SnBrI3 [#4] was studied in r2SCAN+D3(BJ) (remark: doubtful), where its m_e* equals 1.47 m0.
Within DFT-r2SCAN, BaMgSe2 [#160] is found to have a theoretical density of 4.824 g cm⁻³, a mean distance to the closest neighbouring atom of 2.923 Å, a lattice parameter a of 4.181 Å, a c-axis lattice parameter of 21.80 Å and a mean bond length between the Ba site and its 6 nearest neighbours of 3.236 Å.
Within optPBE-vdW, MnAl [#221] (-1.6% (110) biaxial strain) is found to have a cell volume per atom of 13 Å^3/atom.
NiSnO3 [#148] (-2.25% [11-20] uniaxial strain) was studied in vdW-DF2, where its cell volume per atom equals 12 Å^3/atom.
Within DFT-r2SCAN, CaHOF [R3m] (+0.8% biaxial strain in the (0001) plane) is found to have a lattice parameter a of 3.605 Å, a c-axis lattice parameter of 14.76 Å, a theoretical density of 2.283 g cm⁻³, a mean distance to the closest neighbouring atom of 1.526 Å, a minimum first-shell coordination distance d_min of H of 0.969 Å and a largest H–ligand distance in the first coordination shell of 0.969 Å.
Mg3SeO2 [#36] was studied in BLYP, where its cell volume per atom equals 16 Å^3/atom.
Within DFT-HSE06, Sc2InAlN4 [#99] (+2.25% (001) biaxial strain) is found to have a lattice parameter a of 3.233 Å, a c-axis lattice parameter of 8.668 Å, a theoretical density of 5.273 g cm⁻³, a mean distance to the closest neighbouring atom of 2.099 Å, a minimum first-shell coordination distance d_min of In of 2.144 Å and a largest In–ligand distance in the first coordination shell of 2.289 Å.
Within SevenNet-l3i5 (machine-learned potential), Ag2RuBr6 [Fm-3m] (remark: not the ground state) is found to have a heat of formation of -0.2 eV/atom.
Ni2Ge [#194] (+2% biaxial strain in (0001), no Poisson relaxation) was studied in DFT-r2SCAN, where its mean distance to the closest neighbouring atom equals 2.401 Å, its minimum first-shell coordination distance d_min of Ge equals 2.344 Å and its largest Ge–ligand distance in the first coordination shell equals 2.660 Å.
Ac4Se3STe2 [#8] (+0.5% [010] uniaxial strain) was studied in DFT-HSE06, where its theoretical direct band gap equals 3.034 eV.
Y4RuNi3 [#123] was studied in DFT-HSE06, where its cell volume per atom equals 19 Å^3/atom.
BeCd4Se2Te3 [Cm] was studied in DFT-PBEsol, where its cell volume per atom equals 29 Å^3/atom.